Computed values

fluorinated monoclinic HfO2(-111) surface with 18.3 F atoms per nm², recoil ejection of HfF5 from the surface, one trajectory at a recoil energy of 11.4 eV, collective outward-normal kick to HfF5 including bridging ligands, 3 Hf-O and 7 F-Hf surface bonds, Hf 1.78 Å below the highest atom, 1.31 nm² cell, 0 K, departing species defined as the kicked atoms and any ligands hanging on them, excluding any that split off
functional: r2SCAN molecular dynamics
remark: may be off, as the trajectory didn't conserve energy well
E_⊥ of the departing fragment at 20.04 fs: 8.06 eV
E_⊥ of the departing fragment at 44.04 fs: 4.66 eV
E_⊥ of the departing fragment at 74.04 fs: 3.55 eV
E_⊥ of the departing fragment at 109.49 fs: 1.72 eV
E_⊥ of the departing fragment at 157.51 fs: 0.93 eV
E_⊥ of the departing fragment at 214.01 fs: 0.38 eV

additional B atom in a-Ta36Si14N50, in one cell, at the most stable site, with nearby atoms N 1.44, N 1.52, N 1.53, Si 2.19, Ta 2.58, Ta 2.71, Ta 2.95 Å away
functional: DFT-r2SCAN
remark: a learned potential made the glass
Bader atomic charge q(B): 2.06 e
approx. partial volume V_B: 4.1 Å^3
largest displacement magnitude among host atoms (on N): 0.48 angstrom

cubic diindium trioxide, technetium dopant on an indium site, In sublattice position coordinated by 6 O atoms, mean separation 2.18 Å, total spin magnetization 2 μB (charge state +2), 3 μB (charge state +1), metastable state of the +2 defect
functional: HISS
remark: this method missed its lab check
E(+/2+) - E_VBM: 1.03 eV
E_CBM - E(+/2+): 2.52 eV

reaction Cu(dmap)2* → Cu(dmap)* + dmap* on Al/Cu-terminated θ-CuAl2(101), dmap: 1-dimethylamino-2-propoxide
functional: harmonic transition-state theory on r2SCAN+rVV10//rev-vdW-DF2
remark: the same calculation in rev-vdW-DF2 missed its lab check on barriers; a bond is so stretched that an adsorbate may be little more than its pieces; it probably has a faster way to split
log10 of the forward rate constant in s⁻¹ at 200 °C: 10.4
log10 of the forward rate constant in s⁻¹ at 300 °C: 10.7
log10 of the forward rate constant in s⁻¹ at 400 °C: 10.9

alpha-quartz silicon(IV) oxide (space group No. 154), hafnium dopant on a silicon site complexed with a sulfur dopant on an oxygen site, charge +1, spin 1/2, about C1 symmetry, nucleus: O with 2 Si at 1.62 Å, 3.25 Å from the atom with the most spin
functional: PBEsol on HSE06 geometries
isotropic hyperfine parameter a for ¹⁷O: -7.71 MHz
¹⁷O anisotropic hfi parameter (A∥ − a)/2: -2.93 MHz
¹⁷O quadrupole coupling constant: -5.06 MHz
atomic spin population (Voronoi partitioning): 0.022 electrons

the reaction BH3* + F* → BH2* + HF* on Ru(0001) precovered with 11.8 F per nm², 1.02 nm² cell
functional: optB88-vdW//rev-vdW-DF2
remark: not checked against measurements; an adsorbed state may be short-lived
reaction energy E_rxn, non-interacting separate adsorbates: -0.91 eV

antipolar orthorhombic (Pbca) HfO2 with Y on 6.25% of the cation sites and Nb on 6.25% of the cation sites, clamped to the polar phase's (001) plane at +2% biaxial strain, in its own lowest orientation, one quasi-random Hf28Y2Nb2O64 cell
functional: r2SCAN+rVV10
average Bader charge per Y atom: 2.25 e
average Bader charge per Hf atom: 2.73 e
average Bader charge per Nb atom: 2.88 e
average Bader charge per O atom: -1.35 e

magnesium monoxide (space group No. 225), boron dopant on a magnesium site complexed with an oxygen vacancy defect, charge +2, spin 1/2, about Cs symmetry, nucleus: Mg with 5 O at 2.03 to 2.21 Å, 3.05 Å from the atom with the most spin, mean of 2 alike
functional: DD-PBE0 on HSE06 geometries
e²qQ/h for ²⁵Mg: -6.55 MHz
atomic spin population (Voronoi partitioning): 0.148 electrons